Calculations on the (110) face of Hf2MnRh in #123 (11.2 Å thick film) with optB88-vdW yield a total magnetic moment per atom of 0.20 Bohr magnetons per atom.